First-principles data

Formula, Case, Method, Remark, Result
"ZnO(10-10)-supported Ru_3 (clean surface, wurtzite phase)", "lowest form found, unreacted with the surface", rev-vdW-DF2, the same calculation in r2SCAN+rVV10 missed its lab check; the flat form isn't level, energy per atom relative to the bulk metal 3.01 eV; binding energy per atom against free atoms (positive if bound) 4.15 eV
Mo_5 on clean monoclinic HfO2(-111), "lowest form found, unreacted with the surface", rev-vdW-DF2, the same calculation in r2SCAN+rVV10 missed its lab check, energy per atom relative to the bulk metal 2.37 eV; binding energy per atom against free atoms (positive if bound) 4.39 eV; energy to split into adsorbed clusters of 3 and 2 atoms 2.99 eV
"a 3-atom Rh cluster on bare Si0.5Ge0.5(100), with buckled dimers (p(2×2))", "lowest form found, including any reaction with the surface", r2SCAN+rVV10, "this method missed its lab check; may include a change of the surface itself; an atom lies within the surface; it reacts with the surface, and a lower structure may well be missing", energy per atom relative to the bulk metal -0.19 eV; binding energy per atom against free atoms (positive if bound) 5.98 eV
5-atom Ir cluster on the bare RuO2(110) surface, "lowest form found, unreacted with the surface", RPBE, the same calculation in r2SCAN+rVV10 missed its lab check; the slab's magnetism may be an artefact, energy per atom relative to the bulk metal 1.55 eV; binding energy per atom against free atoms (positive if bound) 4.98 eV
5-atom Ir cluster on a free-standing MoS2 monolayer with 1/16 of the top-layer S atoms removed, "lowest form found, unreacted with the surface", rev-vdW-DF2, the same calculation in r2SCAN+rVV10 missed its lab check; rests on an intact structure that is metastable against reacting with the surface, energy per atom relative to the bulk metal 2.16 eV; binding energy per atom against free atoms (positive if bound) 5.55 eV
a 2-atom Pd cluster on Co(0001), "lowest form found, unreacted with the surface", RPBE, the same calculation in r2SCAN+rVV10 missed its lab check; this method wrongly makes the bulk metal magnetic, energy per atom relative to the bulk metal 0.15 eV
cluster of 6 Co atoms on a MoSe2 monolayer, "lowest form found, unreacted with the surface", r2SCAN+rVV10, "this method missed its lab check; the reference is hcp Co, though this method puts fcc lower", energy per atom relative to the bulk metal 2.04 eV
a 6-atom Ir cluster on Pt(111), "lowest form found, unreacted with the surface", r2SCAN+rVV10, this method missed its lab check; the program warned about an electronic state, energy per atom relative to the bulk metal 1.40 eV; binding energy per atom against free atoms (positive if bound) 6.17 eV; energy to split into adsorbed clusters of 4 and 2 atoms 2.26 eV; energy to split into adsorbed clusters of 3 and 3 atoms 2.46 eV
a 4-atom Ir cluster on α-cristobalite SiO2(101) with 4.9 F per nm², "lowest form found, unreacted with the surface", rev-vdW-DF2, the same calculation in r2SCAN+rVV10 missed its lab check; rests on an intact structure that is metastable against reacting with the surface, energy per atom relative to the bulk metal 3.80 eV; binding energy per atom against free atoms (positive if bound) 3.91 eV; energy to split into adsorbed clusters of 2 and 2 atoms 4.83 eV
"2-atom Mo cluster on hydroxylated α-Al2O3(0001), with 15.3 bridging OH per nm²", "lowest form found, unreacted with the surface", r2SCAN+rVV10, this method missed its lab check, energy per atom relative to the bulk metal 4.00 eV; binding energy per atom against free atoms (positive if bound) 1.99 eV
W cluster of 4 atoms on β-Si3N4(10-10) carrying 4.5 NH2/nm² and 4.5 NH/nm², "lowest form found, unreacted with the surface", rev-vdW-DF2, the same calculation in r2SCAN+rVV10 missed its lab check; rests on an intact structure that is metastable against reacting with the surface, energy per atom relative to the bulk metal 3.68 eV; binding energy per atom against free atoms (positive if bound) 5.05 eV; energy to split into adsorbed clusters of 2 and 2 atoms 5.19 eV
a 3-atom W cluster on bare α-MoO3(010), "lowest form found, unreacted with the surface", rev-vdW-DF2, the same calculation in r2SCAN+rVV10 missed its lab check; may include a change of the surface itself; an atom lies within the surface; rests on an intact structure that is metastable against reacting with the surface, energy per atom relative to the bulk metal 1.35 eV; binding energy per atom against free atoms (positive if bound) 7.39 eV